First-principles data

## La5AuIn4 in P4/mmm
r2SCAN results
La–Au nearest-neighbor distance: 3.26 Å
La–In nearest-neighbor distance: 3.44 Å

## C15H17Cl2NO2 in P-1
r2SCAN+rVV10 results
electron effective mass m*: 31.00 m_e

## Au1 Ca1 Cu1 Y1 in #38
r2SCAN results
average volume per atom: 23 Å³ per atom

## Au5 Cu2 In1 in #139
r2SCAN results
N(EF): 0.28 per eV per atom

## Sc8IrIn2 in Immm
r2SCAN results
normalized volume derivative of the magnetic moment, (V/M)(dM/dV): 0.07
modulus of hydrostatic compression: 72.4 GPa

## CsPaH2F8 in P-3
r2SCAN shifted to the HSE06 gap results
E_onset (direct absorption, α = 1/μm): 6.80 eV
calculated E_onset − Eg: 0.03 eV
E_onset (direct absorption, α = 10/μm): 7.83 eV
α_dir(589 nm): 0.00 per μm
ideal solar cell efficiency for a 0.5 μm thick absorber with direct absorption only: 0.0 %

## Ag1 Br1 Se1 Sr1 in #166
r2SCAN+rVV10 results
Ag–Se nearest-neighbor distance: 2.73 Å
Sr–Br nearest-neighbor distance: 3.03 Å

## Al1 Ba1 Pd1 Zn1 in #160
r2SCAN results
bare conduction-electron plasma energy Ep: 4.93 eV
minimum principal-axis bare plasma energy ħω_p,min: 2.12 eV
lowest plasmon excitation energy: 2.92 eV
width of the transparency window above the plasmon: 0.00 eV
negative of the ratio of the real to the imaginary part of the permittivity at 633 nm: 0.68
solar-weighted absorptance of an optically thick sample: 40 %